Simulation summary

formula, case, method, remark, shortest distance from the molecule's Hf to an inhibitor's H [Å], height of the precursor's Hf above the undisturbed layer's top heavy atom [Å], net Bader charge of the adsorbed molecule [e]
amorphous MoO3 with 4.1 OH/nm² (model of the native oxide on Mo), "tetrakis(dimethylamido)hafnium adsorbed on a full inhibitor layer of butanethiol (bound by BuSH + OH* → C4H9S* + H2O; 4.1 per nm²), 1.46 nm² cell", r²SCAN+rVV10, one patch of a glass that a learned potential made, 3.14, 0.4, 0.06
bare Cu(111), "HfCl4 adsorbed on a full inhibitor layer of p-toluidine (bound by toluidine → C7H8N* + ½ H2; 4.0 per nm²), 1.48 nm² cell", r²SCAN+rVV10, -, 3.34, 2.8, 0.00